DFT results

With MACE-MPA-0 (machine-learned potential), we obtain for orthorhombic indium monoselenide [Pnnm, #58] (remark: doubtful: it relaxed to a cell whose proportions differ from the given one's by over 8%; without LO-TO splitting) a highest zone-center phonon of 209 cm⁻¹. In experiments on InSe (γ (3R), R3m), the highest zone-centre phonon is 225 cm⁻¹ (single crystal, A1 nonpolar mode, Raman scattering).